Simulation summary

## Co5PdPt2 (R3m), on the lattice of Co5PdNi2
GGA-PBEsol results
net spin moment: 1.1 μB/atom

## MnRuRhGa (R3m)
GGA-PBEsol results
net spin moment: 0.0 μB/atom

## LaY2Co4Ga2 (C2/m)
r²SCAN results
net spin moment: 0.6 μB/atom

## FrMnBi (P4/nmm)
SCAN0 results
net spin moment: 0.0 μB/atom

## LiVSe2 (P-3m1), at 4 GPa
GGA-PBEsol results
net spin moment: 0.5 μB/atom

## BeMnTe2 (I-42d)
TASK results
remark: not the ground state
net spin moment: 1.2 μB/atom

## Gd2Si2O7 (C2/m)
MS1 results
net spin moment: 1.3 μB/atom

## Mn2FeCoC4 (I-4), -2.4% uniaxial strain along [001]
GGA-PBEsol results
net spin moment: 0.1 μB/atom

## VMo2TaSe8 (P3m1), -0.75% uniaxial strain along [11-20]
HSE06 results
net spin moment: 0.1 μB/atom

## Mn2Au3 (I4/mmm), +3% biaxial strain in the (001) plane, other dimensions held
TM results
net spin moment: 1.7 μB/atom

## K2CoF6 (Fm-3m)
r²SCAN results
net spin moment: 0.6 μB/atom

## LaFe2Ga (P63/mmc)
GGA-PBEsol results
remark: doubtful
net spin moment: 0.6 μB/atom

## Ir4Fe (R-3m)
GGA-PBEsol results
remark: doubtful: two programs disagree under PBEsol
net spin moment: 0.5 μB/atom

## Sr2ReRhO6 (R-3)
optB88-vdW results
net spin moment: 0.1 μB/atom

## Zn7CuO8 (P4/mmm)
LDA results
net spin moment: 0.0 μB/atom

## W2VS4Se2 (P3m1), spins ferromagnetic
SCAN+rVV10 results
net spin moment: 0.1 μB/atom

## Al5MoRh4 (P4/mmm)
SCAN results
net spin moment: 0.1 μB/atom

## LaMn2Al5 (I4/mmm)
r²SCAN results
net spin moment: 0.0 μB/atom

## ThCr2Ge2 (I4/mmm), at 2.5 GPa
GGA-PBEsol results
net spin moment: 0.0 μB/atom

## C2CuN2Se2 (C2/m), at 1 GPa
r²SCAN+D4 results
remark: doubtful
net spin moment: 0.1 μB/atom

## Cs3RbRhO4 (Cm), +5.4% shear strain between [010] and [100]
GGA-PBEsol results
net spin moment: 0.3 μB/atom

## Zr4VCrN6 (C2/m)
HSE06 results
net spin moment: 0.3 μB/atom

## Fe2Pt (P-3m1)
HSE06 results
net spin moment: 2.3 μB/atom

## Na3CrO8 (I-42m)
HSE06 results
net spin moment: 0.1 μB/atom